DFT results

formula; system; method; remark; result
clean W(110) surface; "reaction HfCl4 → HfCl3* + Cl* at a full inhibitor layer of butanethiol (bound by BuSH → C4H9S* + ½ H2; 6.1 per nm²), less one molecule per cell,, in-plane cell area 1.48 nm², pressure of the gas 10 Pa"; transition-state theory on optB88-vdW//r²SCAN+rVV10; "not checked against measurements; from a constrained structure, not a true saddle; the inhibitors move aside, over an unknown barrier; the product can fall back, so it assumes a further step that takes 1 s; the reference layer relaxed to a lower form; the top may be a constrained point on the way into the layer; the top of the way in, as none of the reaction's own was located; with estimated vibrations"; "log10 of net reaction events per site per second at 150 °C, disregarding competing reactions -7.2; log10 of net reaction events per site per second at 250 °C, disregarding competing reactions -7.8; log10 of net reaction events per site per second at 350 °C, disregarding competing reactions -8.8"
OH- and NH-terminated β-Si3N4(0001) (6.0 OH/nm², 6.0 NH/nm²); "reaction O-H* + MoCl5 → O-MoCl4* + HCl at a full inhibitor layer of bis(dimethylamino)dimethylsilane (bound by SiMe2(NMe2)2 + H* → SiC4H12N* + C2H7N; 2.0 per nm²), in-plane cell area 1.50 nm², pressure of the gas 10 Pa"; transition-state theory on HSE06-D3(BJ)//r²SCAN+rVV10; "not checked against measurements; the slab has a lower form; with estimated vibrations"; "log10 of net reaction events per site per second at 250 °C, disregarding competing reactions -15.6; log10 of net reaction events per site per second at 400 °C, disregarding competing reactions -12.2; log10 of net reaction events per site per second at 550 °C, disregarding competing reactions -10.1"
hydroxylated rutile SnO2(110), with 4.7 terminal OH and 4.7 bridging OH per nm²; reaction O-H* + MoO2Cl2 → O-MoO2Cl* + HCl, 1.29 nm² cell, gas at 10 Pa; transition-state theory on r²SCAN+rVV10; "this method missed its lab check on sticking probabilities; sensitive to the slab's thickness"; "log10 of net reaction events per site per second at 150 °C, disregarding competing reactions 3.9; log10 of net reaction events per site per second at 250 °C, disregarding competing reactions 3.2; log10 of net reaction events per site per second at 350 °C, disregarding competing reactions 2.6; log10 of net reaction events per site per second at 450 °C, disregarding competing reactions 2.3"
clean Ru(0001) surface; "reaction RuO4 → RuO4* (between the inhibitors) at a full inhibitor layer of butanoic acid (bound by nPrCOOH → C4H7O2* + ½ H2; 6.3 per nm²), in-plane cell area 1.57 nm², pressure of the gas 10 Pa"; transition-state theory on rev-vdW-DF2//r²SCAN+rVV10; "not checked against measurements; from a constrained structure, not a true saddle; the adsorbed precursor is ionized, so this holds only at about one per cell; the inhibitors move aside, over an unknown barrier; the top may be a constrained point on the way into the layer; with estimated vibrations"; "log10 of net reaction events per site per second at 150 °C, disregarding competing reactions -23.7; log10 of net reaction events per site per second at 250 °C, disregarding competing reactions -19.1; log10 of net reaction events per site per second at 350 °C, disregarding competing reactions -15.9"
wurtzite CoO(0001) with 5.7 bridging OH per nm² (a model of cobalt's native oxide); "reaction [C6H6N]* + Ru(EtCp)2 → EtCp* + [C6H6N]Ru(EtCp) (Ru(EtCp)2 = bis(ethylcyclopentadienyl)ruthenium) at a full inhibitor layer of aniline (bound by aniline + OH* → C6H6N* + H2O; 3.6 per nm²), less one molecule per cell,, 1.40 nm² cell, gas at 10 Pa"; transition-state theory on HSE06-D3(BJ)//r²SCAN+rVV10; "not checked against measurements; from a constrained structure, not a true saddle; with estimated vibrations"; "log10 of net reaction events per site per second at 150 °C, disregarding competing reactions -32.0; log10 of net reaction events per site per second at 250 °C, disregarding competing reactions -25.3; log10 of net reaction events per site per second at 350 °C, disregarding competing reactions -20.9"
clean Cu(111) surface; reaction Ta(NtBu)(NMe2)3 → Ta(NtBu)(NMe2)2* + NMe2* (Ta(NtBu)(NMe2)3 = (tert-butylimido)tris(dimethylamido)tantalum), in-plane cell area 1.48 nm², pressure of the gas 10 Pa; transition-state theory on optB88-vdW//r²SCAN+rVV10; "r2SCAN+rVV10 missed its lab check on sticking probabilities; the product can fall back, so it assumes a further step that takes 1 s"; "log10 of net reaction events per site per second at 150 °C, disregarding competing reactions 1.6; log10 of net reaction events per site per second at 250 °C, disregarding competing reactions -1.7; log10 of net reaction events per site per second at 350 °C, disregarding competing reactions -3.9; log10 of net reaction events per site per second at 450 °C, disregarding competing reactions -5.6"
clean Mo(110) surface; "reaction [C7H5O2]* + MoCl5 → Cl* + [C7H5O2]MoCl4* at a full inhibitor layer of benzoic acid (bound by PhCOOH → C7H5O2* + ½ H2; 2.0 per nm²), in-plane cell area 1.54 nm², pressure of the gas 10 Pa"; transition-state theory on r²SCAN+rVV10; "not checked against measurements; a higher saddle may lie on the way; no saddle was found; the product can fall back, so it assumes a further step that takes 1 s; the products lie above the transition state; with estimated vibrations"; "log10 of net reaction events per site per second at 250 °C, disregarding competing reactions -4.2; log10 of net reaction events per site per second at 400 °C, disregarding competing reactions -3.3; log10 of net reaction events per site per second at 550 °C, disregarding competing reactions -2.9"
germanium (100) surface, 2×1 dimer reconstruction, with one hydrogen atom on each dimer atom; reaction Ge-H* + aniline → Ge-NHPh* + H2, in-plane cell area 1.28 nm², pressure of the gas 10 Pa; transition-state theory on ωB97M-V//r²SCAN+rVV10; "r2SCAN+rVV10 missed its lab check on sticking probabilities; a lower path may exist; with estimated vibrations"; "log10 of net reaction events per site per second at 150 °C, disregarding competing reactions -22.7; log10 of net reaction events per site per second at 250 °C, disregarding competing reactions -18.5; log10 of net reaction events per site per second at 350 °C, disregarding competing reactions -15.6; log10 of net reaction events per site per second at 450 °C, disregarding competing reactions -13.5"
dried a-SiO2 substrate with strained Si exposed at the surface and free OH at 1.4 groups/nm²; "reaction O-H* + Hf(NMe2)4 → O-Hf(NMe2)3* + HNMe2 (Hf(NMe2)4 = tetrakis(dimethylamido)hafnium) at a full inhibitor layer of aniline (bound by aniline → C6H6N* + H*; 1.4 per nm²), in-plane cell area 1.45 nm², pressure of the gas 10 Pa"; transition-state theory on optB88-vdW//r²SCAN+rVV10; "not checked against measurements; from a constrained structure, not a true saddle; one patch of a glass that a learned potential made; the slab has a lower form; with estimated vibrations"; "log10 of net reaction events per site per second at 150 °C, disregarding competing reactions 4.0; log10 of net reaction events per site per second at 250 °C, disregarding competing reactions 4.1; log10 of net reaction events per site per second at 350 °C, disregarding competing reactions 4.0"
bare amorphous Al2O3 surface; "reaction [C6H5N]H* + Ru(EtCp)2 → [C6H5N]Ru(EtCp)* + EtCpH (Ru(EtCp)2 = bis(ethylcyclopentadienyl)ruthenium) at a full inhibitor layer of aniline (bound by aniline → C6H6N* + H*; 2.7 per nm²), less one molecule per cell,, in-plane cell area 1.11 nm², pressure of the gas 10 Pa"; transition-state theory on rev-vdW-DF2//r²SCAN+rVV10; "not checked against measurements; crowded by its periodic images; one patch of a glass that a learned potential made; with estimated vibrations"; "log10 of net reaction events per site per second at 150 °C, disregarding competing reactions -30.6; log10 of net reaction events per site per second at 250 °C, disregarding competing reactions -24.9; log10 of net reaction events per site per second at 350 °C, disregarding competing reactions -21.0"
a-HfO2 with an OH site density of 6.7 sites/nm²; "reaction O-[C3H9Si]* + InCp → O-In* + [C3H9Si]C5H5 (InCp = (cyclopentadienyl)indium) at a full inhibitor layer of (dimethylamino)trimethylsilane (bound by SiMe3(NMe2) + H* → SiC3H9* + C2H7N; 2.5 per nm²), less one molecule per cell,, in-plane cell area 1.19 nm², pressure of the gas 10 Pa"; transition-state theory on rev-vdW-DF2//r²SCAN+rVV10; "not checked against measurements; one patch of a glass that a learned potential made; with estimated vibrations"; "log10 of net reaction events per site per second at 150 °C, disregarding competing reactions -22.8; log10 of net reaction events per site per second at 250 °C, disregarding competing reactions -18.3; log10 of net reaction events per site per second at 350 °C, disregarding competing reactions -15.3"
Cu2O(100) with 5.6 bridging OH per nm² (a model of copper's native oxide), carrying the product of O-H* + MoOCl4 → O-MoOCl3* + HCl; reaction MoOCl3* + H2 → MoHOCl2* + HCl, 1.43 nm² cell, gas at 10 Pa; transition-state theory on r²SCAN+rVV10; "not checked against measurements; the precursor's own reaction is doubtful"; "log10 of net reaction events per site per second at 150 °C, disregarding competing reactions -10.2; log10 of net reaction events per site per second at 250 °C, disregarding competing reactions -7.4; log10 of net reaction events per site per second at 350 °C, disregarding competing reactions -5.7; log10 of net reaction events per site per second at 450 °C, disregarding competing reactions -4.5"